First-principles data

formula & system & functional & remark & result \\
\hline
slab of Si(111) whose top-layer atoms are each capped with one H & etch step (*Si)3Si• + BCl3(g) → (*Si)3SiCl + BCl2(g) (the dangling bond taking Cl from BCl3), 1.15 nm² cell & r2SCAN+rVV10 & - & Si-Cl distance at the transition state (a bond that the reaction forms) 2.19 Å; chlorine–boron separation in the transition state for the bond that breaks 2.25 Å \\
a-SiO$_{2}$ with 4.1 OH/nm² & etch step (*O)3SiF + HCl(g) → (*O)2SiClF + *OH (HCl breaking the Si-O back bond), at a site where one Si atom starts bonded to F at 1.59, O at 1.60, O at 1.63, O at 1.63 Å, 1.45 nm² cell & r2SCAN+rVV10 & one patch of a glass that a learned potential made; one site of one small amorphous model; the reference surface relaxed to a lower form; the surface is metastable, as it has a lower form & silicon-chlorine distance in the transition-state geometry, for the bond that forms 2.52 Å; oxygen-hydrogen distance in the transition-state geometry, for the bond that forms 1.03 Å; interatomic Cl-H distance in the activated complex (bond cleaved by the reaction) 1.88 Å; interatomic Si-O distance in the activated complex (bond cleaved by the reaction) 1.78 Å; ω$_{imag}$ at the TS, lower bound on its absolute value 163 cm-1 \\